Simulation summary

r2SCAN+rVV10//rev-vdW-DF2 gives AlH2(N(CH3)2) adsorbed on Al/Cu-terminated η2-CuAl(001) (axes b < c < a) (remark: the same calculation in rev-vdW-DF2 missed its lab check) an adsorption energy ΔE_ads (exothermic negative) of -2.90 eV and a ΔEf [Al(s), CH4(g), NH3(g), H2(g) reference] of -0.16 eV. r2SCAN+rVV10//rev-vdW-DF2 predicts that Rh(acac)(cod) adsorbed on Rh(211) precovered with 5.6 CH3 per nm² (1.78 nm² cell, acac: acetylacetonate, cod: 1,5-cyclooctadiene) (remark: the same calculation in rev-vdW-DF2 missed its lab check on clean surfaces; the slab's lower magnetic state isn't used) has an adsorption energy ΔE_ads (exothermic negative) of -1.62 eV and a weakening of adsorption relative to the clean surface (positive if weaker) of 2.63 eV. rev-vdW-DF2 gives C6H6-precovered Mo(321) (1.2 C6H6 per nm²) with adsorbed H2O (1.67 nm² surface supercell) (remark: this method missed its lab check on clean surfaces) an adsorption energy ΔE_ads (exothermic negative) of -0.90 eV. r2SCAN+rVV10//rev-vdW-DF2 predicts that atomic bromine adsorbed on the Al-terminated (110) surface of Al3Ta with 17.9 preadsorbed tantalum atoms per nm² (1.4 nm² surface supercell) (remark: the same calculation in rev-vdW-DF2 missed its lab check on clean surfaces) has an adsorption energy ΔE_ads (exothermic negative) of -5.04 eV and a weakening of adsorption relative to the clean surface (positive if weaker) of -1.58 eV.